Sr2ZrTiO6 in I4/m; DFT (r2SCAN) (remark: doubtful: the cell and its end members may not have kept one structure); energy of mixing from SrTiO3 and SrZrO3 in the I4/mcm structure 8.894 meV/atom